First-principles data

Cu2O(100) model of the Cu native oxide, with 5.6 bridging OH sites per nm², reaction O-H* + MoOF4 → O-MoOF3* + HF, 1.43 nm² surface unit cell
functional: r2SCAN+rVV10
Mo–O bond length of the newly formed bond in the product: 1.92 angstrom

polar Pca2₁ phase of HfO2 with 6.25 cat.% Ca and compensating vacancies on 3.12% of O sites, 0 GPa, Hf30Ca2O62 quasirandom supercell, single configuration, single domain, 1-axis on the long axis, 3-axis on the polarization vector as defined from cubic fluorite
functional: HSE
remark: not checked against measurements
piezoelectric tensor component e33: -1.03 C/m2
piezoelectric tensor component e31: -1.41 C/m2
piezoelectric tensor component e32: -1.36 C/m2
piezoelectric tensor component e15: -0.26 C/m2
piezoelectric tensor component e24: 0.44 C/m2

dissociation of SiH2N(C(CH3)(NCH(CH3)2))(CH(CH3)2)* into SiHN(C(CH3)(NCH(CH3)2))(CH(CH3)2)* and H* on Co/Si-terminated CoSi2(110)
functional: optB88-vdW//rev-vdW-DF2
remark: not checked against measurements
reaction energy with each species adsorbed separately: 0.05 eV

a 6-atom Sb cluster on graphene, unreacted with the surface
functional: rev-vdW-DF2
remark: the same calculation in r2SCAN+rVV10 missed its lab check; the flat form isn't level
energy of the heaped or upright form less the flat-lying form: -1.70 eV

ruthenium solute at the Σ5 (210)[001] coincidence-site-lattice symmetric tilt boundary in bcc molybdenum, solute replacing Mo at 0.3 Å from the GB plane, coverage of 1 atom per 0.89 nm²
functional: r²SCAN
remark: this method missed its lab check
E_seg relative to a substitutional site in bulk Mo (negative if bound): -0.97 eV

amorphous phase of In-Ga-Zn-O with 3:1:1 cation stoichiometry, O atom (bonded to 3 In and 1 Zn; 2.90 Å from the defect) at an O vacancy holding one H (charge +1; as H on metal; the missing O was bonded to 3 In and 1 Ga; nearest metals Ga at 1.7 Å, In at 2.3 Å, In at 2.6 Å, In at 2.7 Å and In at 3.3 Å)
functional: r²SCAN
remark: such values missed their lab check; a learned potential made the glass
¹⁷O quadrupole coupling C_Q (eQV_zz/h): 1.98 MHz
quadrupolar asymmetry: 0.21

H_O in a-GaZnO (Ga:Zn = 1:2), charge state -1, H bonded to Ga (1.68 Å) and Zn (1.71 Å), closest O 2.71 Å away from H
functional: r²SCAN
remark: a learned potential made the glass; this method's wavenumbers just missed their lab check
maximum harmonic vibrational wavenumber of H: 1665 1/cm
Bader charge of H: -0.46 e

InGaZnO4 [P2/m], Ga on Zn's site next to interstitial O, Ga and Zn ordered in rows, charge 0, spin 1/2, about C1 symmetry, nucleus: Zn with 6 O at 2.00 to 2.29 Å, 2.29 Å from the atom with the most spin
functional: PBEsol on HSE06 geometries
remark: this charge is never the stable one
⁶⁷Zn electric quadrupole coupling e²qQ/h: -10.3 MHz
∫(ρ↑ − ρ↓) dV over the atom's Voronoi cell: 0.026 electrons

amorphous HfO2 surface bearing 6.7 OH groups per nm², reaction MoOF4 → MoOF3* + F*, 1.19 nm² surface unit cell
functional: rev-vdW-DF2//r2SCAN+rVV10
remark: not checked against measurements; one patch of a glass that a learned potential made; other bonds change too
reaction energy to the adsorbed products, relative to the separated reactants: -1.86 eV

adsorbed CH3 on Ru(0001)
functional: optB88-vdW//rev-vdW-DF2
remark: the same calculation in rev-vdW-DF2 missed its lab check on binding energies
adsorption Gibbs free energy ΔG_ads(T, p) at T = 200 °C and p = 10 Pa, harmonic approximation: -1.12 eV
adsorption Gibbs free energy ΔG_ads(T, p) at T = 300 °C and p = 10 Pa, harmonic approximation: -0.87 eV
adsorption Gibbs free energy ΔG_ads(T, p) at T = 400 °C and p = 10 Pa, harmonic approximation: -0.63 eV

originally pristine β-phase Si3N4(10-10) surface that has adsorbed 3.0 HF per square nanometer, surface unit cell of 1.32 nm²
functional: r2SCAN+rVV10
remark: a rebuilt layer, which a real surface needn't reach; from a provisional projection
average H–N ICOHP of added H bonded to 1 N: -8.61 eV
ICOBI bond index of the H–N bonds, averaged over added H with N coordination number 1: 0.82

4H-SiC [No. 186], B substituting for Si complexed with a Si vacancy, hexagonal–hexagonal Si site pair, spin magnetic moment 3 μB at charge -2 and 2 μB at charge -3, in a higher-lying local minimum at charge -3
functional: DD-r2SCAN
remark: the spin is unsure; the pair isn't bound at some charges; such values missed their lab check
Franck–Condon shift dFC in charge state -2, from the geometry of charge state -3: 0.36 eV
SHR in charge state -2, from the geometry of charge state -3: 5.2
effective phonon energy ħΩ in charge state -2, along the -2/-3 configuration coordinate: 60 meV
Franck–Condon shift dFC in charge state -3, from the geometry of charge state -2: 0.37 eV
SHR in charge state -3, from the geometry of charge state -2: 5.0
effective phonon energy ħΩ in charge state -3, along the -2/-3 configuration coordinate: 65 meV

wurtzite GaN co-doped with Mg (25% of cation sites) and Ge (25% of cation sites), stress-free, Ga24Mg12Ge12N48 SQS supercell, one configuration
functional: HSE
remark: this method missed its lab check
calculated VBM–CBM gap (counting any defect levels): 2.46 eV

N2O on Si(100)-(2×1) with each dimer atom capped by a single Cl, coverage 0.85 per nm², reacted: split into N2 (unbound) and O (on Si), 1 N-O bond opened
functional: r2SCAN+rVV10
remark: not checked against measurements; other products may be lower
reactive chemisorption energy, gas-phase reference (negative = exothermic): -4.78 eV

the gas-phase dissociative electron attachment e⁻ + c-C4F6 → C4F5 (SMILES F[C]1C(F)=C(F)C1(F)F) + F⁻, parent molecule: hexafluorocyclobutene
functional: ωB97M-V//ωB97X-D3(BJ)
remark: not checked against measurements
thermochemical threshold at 0 K: 1.67 eV

the gas-phase dissociation InMe(OSiH3) → In(OSiH3) + CH3
functional: ωB97M-V//ωB97X-D3(BJ)
remark: not checked against measurements
0 K bond dissociation energy: 0.55 eV

gas-phase reaction AlCpI2 → AlCpI + I
functional: CCSD(T)//PBE0-D3(BJ)
remark: not checked against measurements
enthalpy of reaction at 298 K: 313.1 kJ/mol

CH3CH2CH3 surface species on a Mo3Si(110) slab with silicon termination
functional: optB88-vdW//rev-vdW-DF2
remark: the same calculation in rev-vdW-DF2 missed its lab check
ΔE_ads (negative for stable adsorption): -0.43 eV
formation energy ΔEf with respect to gaseous CH4 and H2: 0.91 eV

a 3-atom W cluster on bare InP(110), lowest form found, including any reaction with the surface
functional: GGA-PBEsol
remark: the same calculation in r2SCAN+rVV10 missed its lab check; may include a change of the surface itself; an atom lies within the surface; it reacts with the surface, and a lower structure may well be missing
energy per atom to break the cluster up completely into isolated adatoms on the surface: 0.92 eV
energy per atom relative to the bulk metal: 1.90 eV
cluster binding energy per atom with respect to atoms in vacuum (> 0 if bound): 7.24 eV

slab model of the orthorhombic Pca21 ZrO2 (111) surface (free-standing, 5 cation layers), polar axis: c, adsorbed H2O: 5 per face, cell area: 46 Å²
functional: one-shot HSE06 on r2SCAN+rVV10 orbitals and geometries
remark: not checked against measurements; includes the effect of the field from its faces' net charge
surface excess energy per unit area relative to the parent crystal and gaseous H2O at 0 K, averaged over both sides: -0.282 J m⁻²
E_rel w.r.t. monoclinic P21/c bulk and H2O(g) at 0 K: -18.2 meV per cation

alpha-quartz SiO2, Re substituting for Si, spin state with total moment 1 μB for defect charge +2 and 2 μB for defect charge +1
functional: DD-r2SCAN
remark: from an extrapolated curve; such barriers missed their lab check, and real ones can be far lower
classical hole-capture energy barrier from the crossing of the configuration-coordinate curves, initial charge +1: 0.39 eV

one Ne atom on free-standing monolayer 1H-MoS2 with one Mo vacancy
functional: RPBE-D3(0) on r2SCAN+rVV10 geometries
remark: r2SCAN+rVV10 missed its lab check on the few such cases measured; partly strain, at r2SCAN+rVV10's lattice constant
energy at the translocation transition state relative to the isolated gas species and membrane: 2.68 eV
through-plane migration barrier (physisorbed state → TS): 2.72 eV
energy needed to climb from the intrapore minimum to the highest point on the way through: 0.72 eV

amorphous phase of In-Ga-Zn-O with 4:1:1 cation stoichiometry, O atom (neighbours Ga at 1.90 Å (which has 6 O), Zn at 1.96 Å (5 O), In at 2.02 Å (5 O); 3.18 Å from the defect) at an O vacancy (charge +2; the missing O was bonded to 3 In and 1 Zn; nearest metals In at 2.4 Å, In at 2.6 Å, Zn at 2.6 Å, In at 2.7 Å and In at 3.3 Å)
functional: LAK on r2SCAN geometries
remark: such values missed their lab check; a learned potential made the glass
¹⁷O quadrupole coupling C_Q (eQV_zz/h): -4.59 MHz
quadrupolar asymmetry: 0.73

clean W(110) surface, O atom (bonded to C, and to W of the surface) of intact adsorbed tricarbonyl(2,3-dimethylbutadiene)ruthenium, 0.88 nm⁻² coverage
functional: r2SCAN+rVV10
remark: at best metastable, as a reacted form is lower
O–C bond length: 1.28 angstrom
O–W bond length to the surface: 2.14 angstrom
height above the topmost non-hydrogen atom of the adsorbate-free surface: 2.2 angstrom

amorphous phase of In-Ga-Zn-O with 1:3:2 cation stoichiometry, O atom (neighbours Ga at 1.80 Å (which has 4 O), Ga at 1.83 Å (4 O), Ga at 2.34 Å (5 O); 2.99 Å from the defect) at an O vacancy (charge +2; the missing O was bonded to 1 Ga and 2 Zn; nearest metals Zn at 2.4 Å, Zn at 2.6 Å, Ga at 2.8 Å, Ga at 3.4 Å and Ga at 3.4 Å)
functional: r2SCAN with a full core hole
remark: such values missed their lab check; a learned potential made the glass
ΔE_onset (O K-edge XAS, relative to the same atom without the defect): -1.23 eV
O K-edge absorption centroid shift relative to the same atom without the defect: 0.01 eV

disordered A1 (fcc) phase of Ir0.667Ru0.333
functional: r²SCAN
a-axis lattice constant: 3.824 angstrom
mean nearest-neighbour Ir-Ir distance: 2.713 angstrom
mean nearest-neighbour Ir-Ru distance: 2.699 angstrom
mean nearest-neighbour Ru-Ru distance: 2.687 angstrom

Al2O3 (amorphous, initially bare) after HF adsorption to a surface coverage of 5.4 per square nanometer, removal of one surface atom as H2O(g), surface unit cell of 1.11 nm²
functional: rev-vdW-DF2//r2SCAN+rVV10
remark: not checked against measurements; a rebuilt layer, which a real surface needn't reach; an upper bound; one patch of a glass that a learned potential made; the slab may be too thin
minimum removal energy over the sites sampled, any ligands coming from the surface: 1.05 eV

combined attack of HF and H3O⁺ on a Si(NH2)3-NHBH2 cluster representing SiBN with Si–N bond rupture in aqueous medium, microsolvated by 3 additional H2O, c(preassociated etchant) = 1 mol/L, associative path
functional: ωB97M-V/SMD//B3LYP-D4
remark: this method missed its lab check; in ωB97M-V/SMD it lies below a neighboring minimum, so is no barrier from that side
G(TS2) − G(separated reactants) for H transfer at 25 °C: -46.8 kJ/mol

CO2 adsorbed on TiN(111), with a full layer of NH in the places of the next N, coverage 1.08 per nm², intact
functional: r2SCAN+rVV10
remark: not checked against measurements; an idealized termination; at best metastable, as a reacted form is lower in r2SCAN+rVV10
binding energy to the surface (negative if bound): -0.19 eV

indium zinc oxide (amorphous, 1 In per 3 Zn), Zn atom (bonded to 4 O and 1 H; to 4 O without the defect; 2.14 Å from the defect) at an O vacancy holding one H (charge -1; as H on metal; the missing O was bonded to 1 In and 3 Zn; nearest metals Zn at 1.5 Å, Zn at 1.8 Å, In at 2.0 Å, Zn at 2.5 Å and Zn at 3.1 Å)
functional: r²SCAN
remark: not checked against measurements; a learned potential made the glass; it may ionize in a larger cell; metals trap two of the electrons, and in HSE06 such forms are almost never as stable as charge +1; without the cell's charged background, about 0.2 eV higher per unit of positive charge; with the core hole its sign may differ
initial-state Zn 1s core-level binding energy shift relative to the Zn average in the defect-free film: -0.05 eV
initial-state Zn 1s core-level shift (CLS) from the same atom's binding energy in the pristine structure: 0.21 eV

Si0.5Ge0.5(100)-(2×1) with one H per dimer atom, after F substitution of 6.5 H per nm², surface unit cell of 1.23 nm²
functional: rev-vdW-DF2//r2SCAN+rVV10
remark: a rebuilt layer, which a real surface needn't reach; one random arrangement of the alloy; r2SCAN+rVV10 missed its lab check on level shifts
modification-induced vacuum level shift, measured against the potential deep inside the slab: 1.02 eV

hexagonal NbSi2
functional: r²SCAN
remark: not checked against measurements
Sharvin conductance per unit area through the (0001) plane: 0.348 ×10¹⁵ S/m²
Sharvin conductance per unit area through the (10-10) plane: 0.353 ×10¹⁵ S/m²
Sharvin conductance per unit area through the (11-20) plane: 0.364 ×10¹⁵ S/m²
Sharvin conductance per unit area through the (10-11) plane: 0.379 ×10¹⁵ S/m²
average Sharvin conductance per unit area over all plane orientations: 0.372 ×10¹⁵ S/m²